DFT-r2SCAN predicts that rhombohedral Ga5Mg6N [R-3c] has an interband contribution to ε2 at 0.5 eV of 71, an interband contribution to ε2 at 0.75 eV of 31, an interband contribution to ε2 at 1 eV of 22, an interband contribution to ε2 at 1.25 eV of 22, an interband contribution to ε2 at 1.5 eV of 24 and an interband contribution to ε2 at 2 eV of 29.